DFT results

Within DFT (PBEsol), CrW$_{2}$TiN$_{4}$ [P3m1, no. 156] (-2.4% biaxial strain in the (0001) plane) is found to have a density of states within about 0.4 eV of the Fermi level of 0.474 states/eV per atom, an energy relative to the unstrained cell of 28.00 meV/atom and a mean in-plane stress, positive in tension of -20.46 GPa.
Within DFT (r2SCAN), triclinic WCuO$_{4}$ [P$\bar{1}$, no. 2] (+2.4% biaxial strain in the (001) plane) is found to have a density of states within about 0.4 eV of the Fermi level of 0.357 states/eV per atom, an energy relative to the unstrained cell of 8.106 meV/atom and a mean in-plane stress, positive in tension of 4.893 GPa.